YAl₇N₈ (space group Cm), neutral Al-site vacancy (V_Al), μ_Al at the Al-rich limit by r2SCAN => formation energy 7.39 eV
Er2PbC (space group P63/mmc) by r2SCAN => formation energy -0.70 eV per atom
LaSb (space group P4/mmm), (112) slab by the study of adsorption in BEEF-vdW (on RPBE's structures) => spread of the adsorption energy of O over BEEF-vdW's ensemble 0.53 eV
InAsSe₃ (space group Cmc2₁), Se interstitial (Seᵢ) by the study of a defect (r2SCAN+rVV10, against HSE06's band edges) => defect's formation energy in mid-gap, under the growth that favours it 1.26 eV, interstitial's formation energy in mid-gap, from its element 1.26 eV
ScTiO (space group P4/nmm) by r2SCAN => surface energy of the lowest termination of the easiest face 1.15 J/m²
Y₂NbCo₂ (space group Immm) by r2SCAN => bulk modulus 92 GPa
Sc₂Ti₂O₇ (space group I-4) by r2SCAN+rVV10 => density-of-states mass of the electrons 8.07 mₑ, density-of-states mass of the holes 2.35 mₑ, electrons' least distance to the next band, among the states near their edge 0.04 eV, electron mass in the lightest direction 3.34 mₑ, electron mass in the heaviest direction 22.14 mₑ, distance from the electrons' edge to the other spin's 0.00 eV
PuNi2Ga (space group Pmma), (001) surface by PET-MAD, on structures that it relaxed and DFT didn't (remark: on (001), next to Ga and Pu) => barrier to splitting gaseous N2 by a learned potential, which relaxed the structures 1.01 eV, barrier to splitting adsorbed N2 by a learned potential, which relaxed the structures 1.46 eV, transition-state energy for splitting N2 by a learned potential, which relaxed the structures 1.01 eV, energy of N2's fragments side by side by a learned potential, which relaxed the structures 0.09 eV